Calculated properties

According to HSE06, interstitial W in LiNbO3-type lithium metatantalate (remark: a lower state may be missing; an unsure finite-size correction; the guest may have taken a host atom's site; this method missed its lab check on levels) has a zero phonon line (hole capture at charge +5) of 3.08 eV, a relaxation energy (hole capture at charge +5) of 1.22 eV, a mean phonon energy (hole capture at charge +5) of 76 meV, a lower bound on the Huang Rhys factor (hole capture at charge +5) of 16.0, a classical barrier to nonradiative capture (hole capture at charge +5) of 0.70 eV and an emission peak if radiative (hole capture at charge +5) of 1.86 eV.

According to LDA, polar orthorhombic (Pca21) Hf0.5Zr0.5O2 with Ca on 6.25% of the cation sites and W on 6.25% of the cation sites (stress-free, one quasi-random Hf14Zr14Ca2W2O64 cell) (remark: not checked against measurements) has a Hill bulk modulus of 217 GPa and a Hill shear modulus of 107 GPa.